DFT results

[PBEsol ΔSCF on r2SCAN+rVV10 geometries] clean CoSi2(111) surface with Si–Co–Si trilayer termination, C atom (bonded to H and 2 C, and to Si and Co of the surface) of intact adsorbed MgCp2, θ = 0.91 nm⁻² (remark: not checked against measurements; partly dissociated, with a bond stretched by over 18%): core-level C 1s binding-energy shift (relative to C bonded to H, 2 C and Mg in gaseous MgCp2, after adding the adsorbate-free surface's work function) = -0.20 eV
[RPBE ΔSCF on r2SCAN+rVV10 geometries] bare (110)-oriented molybdenum surface, C atom (in C2H6N; bonded to 3 H and N; one of 2 alike) of the adsorbed product of the step SiMe3(NMe2) → SiMe3* + NMe2*, θ = 0.89 nm⁻² (remark: not checked against measurements; the product may have lower forms): core-level C 1s binding-energy shift (relative to C bonded to 3 H and N in gaseous SiMe3(NMe2), after adding the adsorbate-free surface's work function) = -1.29 eV
[r2SCAN ΔSCF on r2SCAN+rVV10 geometries] monoclinic HfO2(-111) hydroxylated to 2.3 bridged and 2.3 terminal OH groups/nm², C atom (in C10H24MoN3; bonded to N and 3 C; C-N 1.44 Å, C-C 1.53 to 1.54 Å) of the adsorbed product of the step O-H* + Mo(NtBu)2(NMe2)2 → O-Mo(NtBu)2(NMe2)* + HNMe2, θ = 0.76 nm⁻² (remark: not checked against measurements; the product may have lower forms): core-level C 1s binding-energy shift (relative to C bonded to N and 3 C in gaseous Mo(NtBu)2(NMe2)2) = 0.35 eV, initial-state part of the C 1s shift (relative to C bonded to N and 3 C in gaseous Mo(NtBu)2(NMe2)2) = 1.14 eV, final-state (screening) part of the C 1s shift (relative to C bonded to N and 3 C in gaseous Mo(NtBu)2(NMe2)2) = -0.79 eV
[HSE06 ΔSCF on r2SCAN+rVV10 geometries] OH-terminated amorphous SiO2 (4.1 OH nm⁻²), C atom (in a molecule with no bond to the surface; bonded to 3 C) of intact adsorbed benzaldehyde, θ = 0.69 nm⁻² (remark: not checked against measurements; one small patch, and a learned potential made the glass; the surface is metastable, as it has a lower form; at best metastable, as a reacted form is lower): core-level C 1s binding-energy shift (relative to C bonded to 3 C in gaseous benzaldehyde) = -0.08 eV
[HSE06 ΔSCF on r2SCAN geometries] diamond (C), complex formed by a substitutional N impurity and interstitial H, charge 0, atom: C with 1 N at 1.45 Å and 3 C at 1.51 to 1.56 Å, 1.5 Å from the defect (remark: such values missed their lab check): core-level C 1s binding-energy shift (relative to the perfect crystal) = 0.97 eV
[RPBE ΔSCF on r2SCAN+rVV10 geometries] Ir(111), with a quarter layer of O in fcc hollows (2×2), C atom (in C6H15O3Si; bonded to 2 H, O and C; C-O 1.42 Å, C-C 1.51 Å; one of 2 alike) of reacted Si(OEt)4 (split into C6H15O3Si (on Ir and O) and C2H5O (on Ir)), coverage 0.98 per nm² (remark: not checked against measurements; other products may be lower): core-level C 1s binding-energy shift (relative to C bonded to 2 H, O and C in gaseous Si(OEt)4, after adding the adsorbate-free surface's work function) = -0.83 eV
[RPBE ΔSCF on r2SCAN+rVV10 geometries] 0.25 ML O(hcp)/Ru(0001)-(2×2), C atom (in C5H5Ru; bonded to H, 2 C and Ru; one of 5 alike) of the adsorbed product of the step RuCp2 → Ru(C5H5)* + C5H5*, θ = 0.99 nm⁻² (remark: not checked against measurements; the product may have lower forms): core-level C 1s binding-energy shift (relative to C bonded to H, 2 C and Ru in gaseous RuCp2, after adding the adsorbate-free surface's work function) = -0.47 eV
[r2SCAN ΔSCF on r2SCAN+rVV10 geometries] OH-terminated amorphous Al2O3 (7.2 OH nm⁻²), C atom (bonded to H and 2 C; one of 3 alike) of intact adsorbed pyridine, θ = 0.90 nm⁻² (remark: not checked against measurements; one small patch, and a learned potential made the glass; the surface is metastable, as it has a lower form): core-level C 1s binding-energy shift (relative to C bonded to H and 2 C in gaseous pyridine, 1.39 and 1.39 Å from its heavy neighbours) = 0.32 eV, initial-state part of the C 1s shift (relative to C bonded to H and 2 C in gaseous pyridine, 1.39 and 1.39 Å from its heavy neighbours) = 1.16 eV, final-state (screening) part of the C 1s shift (relative to C bonded to H and 2 C in gaseous pyridine, 1.39 and 1.39 Å from its heavy neighbours) = -0.84 eV
[r2SCAN ΔSCF on r2SCAN+rVV10 geometries] bare GaN(10-10), C atom (in C2H3O2; bonded to 3 H and C) of reacted acetic acid (split into C2H3O2 (on Ga) and H (on N)), coverage 1.01 per nm² (remark: not checked against measurements; other products may be lower): core-level C 1s binding-energy shift (relative to C bonded to 3 H and C in gaseous AcOH) = -0.91 eV, initial-state part of the C 1s shift (relative to C bonded to 3 H and C in gaseous AcOH) = 0.41 eV, final-state (screening) part of the C 1s shift (relative to C bonded to 3 H and C in gaseous AcOH) = -1.32 eV
[HSE06 ΔSCF on r2SCAN+rVV10 geometries] hydroxyl-covered anatase TiO2(001) with a terminal OH density of 4.7 × 10¹⁴ cm⁻², C atom (in C2F3O2; bonded to 3 F and C) of the adsorbed product of the step OH* + CF3COOH → O2CCF3* + H2O, θ = 0.78 nm⁻² (remark: not checked against measurements; the real surface's full reconstruction is left out; the product may have lower forms): core-level C 1s binding-energy shift (relative to C bonded to 3 F and C in gaseous CF3COOH) = -1.49 eV
[r2SCAN ΔSCF on HSE06 geometries] SiO2 on a 4H-SiC(1-100) substrate, C atom (bonded to 3 Si at 1.78 to 1.81 Å; 1.9 Å from the defect's centre; 1.2 Å into the 4H-SiC from the interface) at interstitial H (charge -1; 0.6 Å into the amorphous SiO2 from the interface) in a stack (remark: atoms' shifts narrowly missed their lab check; one small model of the interface; the H stays a proton, with its electrons on the stack's own atoms): core-level C 1s binding-energy shift (relative to the same atom without the defect) = -3.52 eV
[RPBE ΔSCF on r2SCAN+rVV10 geometries] clean NiSi(010) slab (Miller indices referred to the Pnma cell with b shortest), C atom (in C5H5Mg; bonded to H, 2 C and Mg; one of 5 alike) of reacted MgCp2 (split into C5H5Mg (on Ni) and C5H5 (on Ni and Si)), θ = 0.89 nm⁻² (remark: not checked against measurements; the thin slab distorts; the surface is metastable, as it has a lower form; other products may be lower; a charge-transfer final state, so the main line may lie higher): core-level C 1s binding-energy shift (relative to C bonded to H, 2 C and Mg in gaseous MgCp2, after adding the adsorbate-free surface's work function) = -0.90 eV
[PBEsol ΔSCF on r2SCAN+rVV10 geometries] bare (111)-oriented rhodium surface, C atom (in CH3Cl2Si; bonded to 3 H and Si) of reacted SiMeCl3 (split into CH3Cl2Si (on Rh) and Cl (on Rh)), θ = 1.01 nm⁻² (remark: not checked against measurements; other products may be lower): core-level C 1s binding-energy shift (relative to C bonded to 3 H and Si in gaseous SiMeCl3, after adding the adsorbate-free surface's work function) = -1.63 eV
[r2SCAN ΔSCF on r2SCAN+rVV10 geometries] clean amorphous InGaZnO4, C atom (bonded to 3 H and Zn) of intact adsorbed ZnMe2, θ = 0.86 nm⁻² (remark: not checked against measurements; one small patch, and a learned potential made the glass; at best metastable, as a reacted form is lower): core-level C 1s binding-energy shift (relative to C bonded to 3 H and Zn in gaseous ZnMe2) = -0.44 eV, initial-state part of the C 1s shift (relative to C bonded to 3 H and Zn in gaseous ZnMe2) = 0.73 eV, final-state (screening) part of the C 1s shift (relative to C bonded to 3 H and Zn in gaseous ZnMe2) = -1.17 eV
[r2SCAN ΔSCF on r2SCAN+rVV10 geometries] bare NiAl(110) surface, C atom (bonded to O and Cr, and to Ni of the surface; one of 2 alike) of intact adsorbed Cr(CO)6, θ = 1.08 nm⁻² (remark: not checked against measurements; at best metastable, as a reacted form is lower): core-level C 1s binding-energy shift (relative to C bonded to O and Cr in gaseous Cr(CO)6, after adding the adsorbate-free surface's work function) = -3.27 eV, initial-state part of the C 1s shift (relative to C bonded to O and Cr in gaseous Cr(CO)6, after adding the adsorbate-free surface's work function) = 0.42 eV, final-state (screening) part of the C 1s shift (relative to C bonded to O and Cr in gaseous Cr(CO)6, after adding the adsorbate-free surface's work function) = -3.69 eV
[r2SCAN ΔSCF on r2SCAN+rVV10 geometries] bare Co(0001), C atom (in C6H6N; bonded to H and 2 C, and to 2 Co of the surface) of the adsorbed product of the step aniline → NHPh* + H* (aniline dissociates at a bond to H), coverage 1.19 per nm² (remark: not checked against measurements; the product may have lower forms): core-level C 1s binding-energy shift (relative to C bonded to H and 2 C in gaseous aniline, 1.39 and 1.40 Å from its heavy neighbours, after adding the adsorbate-free surface's work function) = -0.15 eV, initial-state part of the C 1s shift (relative to C bonded to H and 2 C in gaseous aniline, 1.39 and 1.40 Å from its heavy neighbours, after adding the adsorbate-free surface's work function) = 2.66 eV, final-state (screening) part of the C 1s shift (relative to C bonded to H and 2 C in gaseous aniline, 1.39 and 1.40 Å from its heavy neighbours, after adding the adsorbate-free surface's work function) = -2.81 eV
[r2SCAN ΔSCF on r2SCAN+rVV10 geometries] Cl-terminated Si(100)-(2×1) (one Cl per dimer atom), C atom (bonded to 2 H, N and C) of intact adsorbed BuNH2, θ = 0.85 nm⁻² (remark: not checked against measurements): core-level C 1s binding-energy shift (relative to C bonded to 2 H, N and C in gaseous BuNH2) = 0.34 eV, initial-state part of the C 1s shift (relative to C bonded to 2 H, N and C in gaseous BuNH2) = 2.08 eV, final-state (screening) part of the C 1s shift (relative to C bonded to 2 H, N and C in gaseous BuNH2) = -1.74 eV
[RPBE ΔSCF on r2SCAN+rVV10 geometries] TiN(111), with a full layer of O in the places of the next N, and H on one O in three, C atom (in C7H18NSi, which has no bond to the surface; bonded to 3 H and Si; C-Si 1.85 Å; one of 2 alike) of reacted trimethyl(pyrrolidino)silane (turned into C7H18NSi (with H from the slab, with no bond to the surface)), coverage 1.08 per nm² (remark: not checked against measurements; an idealized termination; other products may be lower; the hole is probably overscreened in this small cell; a charge-transfer final state, so the main line may lie higher): core-level C 1s binding-energy shift (relative to C bonded to 3 H and Si in gaseous SiMe3(NC4H8), after adding the adsorbate-free surface's work function) = -0.46 eV
[PBEsol ΔSCF on r2SCAN+rVV10 geometries] hydroxylated monoclinic ZrO2(-111) surface (4.5 bridging OH/nm²), C atom (in C12H33HfN4; bonded to 3 H and N; one of 4 alike) of reacted Hf(NEtMe)4 (turned into C12H33HfN4 (with H from the slab, on O and Zr)), θ = 0.75 nm⁻² (remark: not checked against measurements; other products may be lower): core-level C 1s binding-energy shift (relative to C bonded to 3 H and N in gaseous Hf(NEtMe)4) = -0.51 eV
[r2SCAN ΔSCF on r2SCAN+rVV10 geometries] bare Cu(111), C atom (in C5MoO5; bonded to O and Mo, and to Cu of the surface; one of 2 alike) of the adsorbed product of the step Mo(CO)6 → Mo(CO)5* + CO*, coverage 1.14 per nm² (remark: not checked against measurements; the product may have lower forms): core-level C 1s binding-energy shift (relative to C bonded to O and Mo in gaseous hexacarbonylmolybdenum, after adding the adsorbate-free surface's work function) = -2.56 eV, initial-state part of the C 1s shift (relative to C bonded to O and Mo in gaseous hexacarbonylmolybdenum, after adding the adsorbate-free surface's work function) = -0.02 eV, final-state (screening) part of the C 1s shift (relative to C bonded to O and Mo in gaseous hexacarbonylmolybdenum, after adding the adsorbate-free surface's work function) = -2.54 eV
[PBEsol ΔSCF on r2SCAN+rVV10 geometries] bare RuAl(110) surface, C atom (in C10H9Ru; bonded to H and 2 C, and to Ru of the surface) of reacted RuCp2 (split into C10H9Ru (on Al and Ru) and H (on Ru)), θ = 1.00 nm⁻² (remark: not checked against measurements; other products may be lower): core-level C 1s binding-energy shift (relative to C bonded to H, 2 C and Ru in gaseous RuCp2, after adding the adsorbate-free surface's work function) = -1.40 eV
[PBEsol ΔSCF on r2SCAN geometries] 4H-CSi in P63mc, no. 186, P at the Si position, 4H polytype, charge +1, on the Si site with 4 C at 1.88 to 1.89 Å, atom: C with 1 P at 1.82 Å and 3 Si at 1.92 to 1.93 Å, 1.8 Å from the defect (remark: such values missed their lab check): core-level C 1s binding-energy shift (relative to the same site in the perfect crystal) = 1.09 eV, core-level C 1s binding-energy shift (relative to the mean over C's sites in the perfect crystal) = 1.06 eV
[PBEsol ΔSCF on r2SCAN geometries] wurtzite AlN, complex formed by C at the N position and the N vacancy, charge 0, atom: C with 4 Al at 1.86 to 1.94 Å, part of the defect (remark: such values missed their lab check): core-level C 1s binding-energy shift (relative to C on N's site at charge -1) = 0.75 eV
[r2SCAN ΔSCF on r2SCAN+rVV10 geometries] hydroxylated β-Ga2O3(010), with 5.8 terminal OH and 5.8 bridging OH per nm², C atom (in C6H18HfN3; bonded to 3 H and N; one of 6 alike) of the adsorbed product of the step O-H* + Hf(NMe2)4 → O-Hf(NMe2)3* + HNMe2, coverage 0.73 per nm² (remark: not checked against measurements; the product may have lower forms): core-level C 1s binding-energy shift (relative to C bonded to 3 H and N in gaseous Hf(NMe2)4) = -0.92 eV, initial-state part of the C 1s shift (relative to C bonded to 3 H and N in gaseous Hf(NMe2)4) = -0.11 eV, final-state (screening) part of the C 1s shift (relative to C bonded to 3 H and N in gaseous Hf(NMe2)4) = -0.81 eV